Calculated properties

PBE+U predicts that SrEu9Si6 (I4/m) has a computed band gap on the k-point mesh, which may exceed the true gap (0 if below 0.1 eV) of 0.00 eV.
PBE+U gives orthorhombic Ni$_{5}$EuAsP$_{2}$ (Cmcm) a computed band gap on the k-point mesh, which may exceed the true gap (0 if below 0.1 eV) of 0.00 eV.
PBE predicts that hexagonal PtCo$_{3}$LaC (P6/mmm) has a computed band gap on the k-point mesh, which may exceed the true gap (0 if below 0.1 eV) of 0.00 eV.
PBE+U predicts that Ag4CrNi3O8 (R-3m) has a computed band gap on the k-point mesh, which may exceed the true gap (0 if below 0.1 eV) of 0.00 eV.
PBE gives rhombohedral Fe$_{17}$La$_{2}$B$_{3}$ (R-3m) a computed band gap on the k-point mesh, which may exceed the true gap (0 if below 0.1 eV) of 0.00 eV.
PBE+U gives monoclinic Mn$_{4}$Hf$_{3}$EuGe$_{4}$ (Pm) a computed band gap on the k-point mesh, which may exceed the true gap (0 if below 0.1 eV) of 0.00 eV.
PBE predicts that orthorhombic Cr$_{5}$ErSi$_{3}$ (Cmcm) (remark: 4f levels left out) has a computed band gap on the k-point mesh, which may exceed the true gap (0 if below 0.1 eV) of 0.00 eV.
r2SCAN predicts that monoclinic VHgF$_{5}$ (C2/c) has a computed band gap on the k-point mesh, which may exceed the true gap (0 if below 0.1 eV) of 0.72 eV.